compound & system & functional & remark & interfacial Zr–Pt contact density (Zr in the film, Pt in the electrode) [per nm²] & d$_{min}$(Zr_film–Pt_electrode) [Å] & average contact length d$_{avg}$ from zirconium in the film to platinum in the electrode [Å] \\
\hline
MFM capacitor at 0 V (ferroelectric: Pca21 Hf$_{0.5}$Zr$_{0.5}$O$_{2}$ (111), both electrodes: Pt (111)) & 6 cation planes thick, ordered alloy, fcc Pt strained to fit the film, abrupt single-domain model, polarization counted from cubic fluorite, with Nb in place of all the outermost cations and 1/2 O added for each outermost cation at its top interface, polarized toward the top interface, at the interface that the polarization points away from & r2SCAN+rVV10 & not checked against measurements; an electrode reconstructed; the film became distorted at an interface & 8.8 & 3.08 & 3.34 \\